Compound	Case	Theory	Remark	Result
P42/mnm SnO2(101) on I41/amd ZrSiO4(110)	-	r2SCAN+rVV10 with HSE06 band edges	-	valence band offset ΔE_v (positive if lower in the substrate) 0.06 eV; conduction band offset ΔE_c (positive if lower in the substrate) -3.58 eV
Ge–a-Ga0.7Al0.3O1.5 interface	-	r2SCAN with hybrid band edges	a learned potential made the glass; this method failed its lab check	conduction-edge offset (insulator relative to the semiconductor) 0.744 eV; valence-edge offset (hole barrier) 4.016 eV
TiO2(100) [P4_2/mnm] on top of BaZrO3(100) [Pm-3m]	-	r2SCAN+rVV10	-	separation work 1.23 J/m^2; minimum interfacial distance 1.78 Å; interface dipole 1.50 eV
Ru(10-11)/1L PtSe2	-	r2SCAN+rVV10	-	unrelaxed interfacial cleavage energy 2.145 J/m^2; vertical separation d_z at the interface 2.024 Å; work function Φ of the contact 5.040 eV; vacuum level (VL) shift due to the added sheet 0.036 eV
GaN–a-Sc0.9Ba0.1O1.45 interface	-	r2SCAN with hybrid band edges	a learned potential made the glass; this method failed a lab check: barrier for electrons	conduction-edge offset (insulator relative to the semiconductor) 1.789 eV
VN(100) [Fm-3m] on top of YSi2(001) [I4_1/amd]	-	r2SCAN+rVV10	-	separation work 1.39 J/m^2; minimum interfacial distance 2.06 Å; V_CPD -0.69 eV
In0.0625Ga0.9375As0.5P0.5/GaAs heterostructure (substrate: GaAs(001))	-	HSE06 + spin-orbit coupling	-	conduction band offset ΔE_c (positive if lower in the first layer) -0.196 eV; valence band offset ΔE_v (positive if lower in the second layer) -0.162 eV; calculated bandgap of the first layer 1.662 eV; calculated bandgap of the second layer 1.304 eV
WSi2(001) [I4/mmm] on top of TeO3(01-12) [R-3c]	-	r2SCAN+rVV10	this method failed a lab check: work of separation	separation work 5.89 J/m^2
Ti2Ga/6H-SiC(000-1) Schottky contact	-	DFT (r2SCAN)	-	interfacial energy 1.02 J/m^2
C2/m Y2Si2O7(110) on F-43m ZnTe(110)	-	r2SCAN+rVV10	-	separation work 0.38 J/m^2; minimum interfacial distance 2.01 Å; interface dipole -0.90 eV
Si–a-Ti0.6Sc0.4O1.31N0.33 interface	-	DFT (r2SCAN)	a learned potential made the glass; this method failed its lab check	density of the dielectric 3.736 g/cc; relative permittivity of the insulating film at optical frequencies 5.469
P-62m TaN(10-10) on C2/m Sb2AsS2(20-1)	-	r2SCAN+rVV10	-	minimum interfacial distance 2.37 Å; interface dipole -0.69 eV
SnSe(010) [Cmcm] contacted by Ca(100) [Fm-3m]	-	r2SCAN+rVV10 with HSE06 band edges	this method failed a lab check: a barrier's change between two metals on one substrate	n-type Schottky barrier -0.20 eV; p-type Schottky barrier 0.69 eV
Pt(111) on BaO(110) (rock salt structure)	-	r2SCAN+rVV10	-	film–substrate separation 2.39 Å
GaN–a-Sc0.7Zr0.3O1.65 interface	-	dielectric-dependent PBE0	a learned potential made the glass	calculated electronic band gap of the insulating layer 5.825 eV
Ge0.96875Si0.03125/Ge0.125Si0.875 heterostructure (substrate: Si(001))	-	HSE06 + spin-orbit coupling	-	conduction band offset ΔE_c (positive if lower in the first layer) -0.344 eV; valence band offset ΔE_v (positive if lower in the second layer) 0.883 eV; calculated bandgap of the first layer 0.483 eV; calculated bandgap of the second layer 1.022 eV
C(0001) [P6_3/mmc] on top of HfO2(111) [Fm-3m]	-	r2SCAN+rVV10	-	minimum interfacial distance 3.02 Å; interface dipole -0.29 eV
ScAl3(100) [Pm-3m] on top of Ni5Ge3(100) [C2]	-	r2SCAN+rVV10	-	separation work 3.71 J/m^2; minimum interfacial distance 2.26 Å; V_CPD -0.38 eV
YC2/ZnS(110) Schottky contact	-	DFT (r2SCAN)	-	interfacial energy -1.75 J/m^2
As2Te3(100) [C2/m] deposited on GaN(10-10) [P6_3mc]	-	r2SCAN+rVV10 with HSE06 band edges	-	valence band offset ΔE_v (positive if lower in the substrate) 1.12 eV; conduction band offset ΔE_c (positive if lower in the substrate) -1.41 eV
Lu on an a-HfO2 substrate	-	r2SCAN with HSE06 band edges	a learned potential made the glass; doubtful	p-type Schottky barrier 4.514 eV
P substituting for Si at the interface between Ti3SiC2(0001) and 4H-SiC(0001)	3.05×10¹⁴ cm⁻²	DFT (r2SCAN)	the cell has a built-in field; an idealized interface; this method failed its lab check on Si and Ge	electron SBH 0.43 eV; Φ_Bp 2.17 eV
CdCl2(0001) [R-3m] deposited on CdO(100) [Fm-3m]	-	r2SCAN+rVV10 with HSE06 band edges	-	valence band offset ΔE_v (positive if lower in the substrate) -3.46 eV; conduction band offset ΔE_c (positive if lower in the substrate) 0.52 eV
KNbO3/SrSnO3 on KTaO3(001)	-	a dielectric-dependent hybrid + spin-orbit coupling	this method failed a lab check: barrier for electrons	conduction band offset ΔE_c (positive if lower in the first layer) 0.975 eV
rutile-type OsO2(101)/Nb(110) interface	-	r2SCAN+rVV10	-	film–substrate separation 1.41 Å
Mg3La on α-Ga2O3(0001)	-	r2SCAN with HSE06 band edges	this method failed its lab check	n-type Schottky barrier -0.25 eV; p-type Schottky barrier 4.87 eV
CoPt(100) [P4/mmm] on top of RuSi(110) [P2_13]	-	r2SCAN+rVV10	this method failed a lab check: work of separation	separation work 4.30 J/m^2
NiAs/diamond(110) Schottky contact	-	DFT (r2SCAN)	-	interfacial energy 4.08 J/m^2
CaSnO3(001) [Pnma] deposited on BaSnO3(110) [Pm-3m]	-	r2SCAN+rVV10 with HSE06 band edges	this method missed its lab check	valence band offset ΔE_v (positive if lower in the substrate) -0.03 eV; conduction band offset ΔE_c (positive if lower in the substrate) 1.60 eV
Pm-3m FeRh(100) on R-3m Sr2NI(11-20)	-	r2SCAN+rVV10	-	minimum interfacial distance 2.71 Å; interface dipole 2.11 eV
HfMo2 on AlN(10-10)	-	r2SCAN with HSE06 band edges	this method failed its lab check	n-type Schottky barrier 2.51 eV; p-type Schottky barrier 3.10 eV
MgTiO3(10-14) [R-3] deposited on Dy2O3(110) [Ia-3]	-	r2SCAN+rVV10 with HSE06 band edges	4f levels left out	valence band offset ΔE_v (positive if lower in the substrate) -1.09 eV; conduction band offset ΔE_c (positive if lower in the substrate) -1.32 eV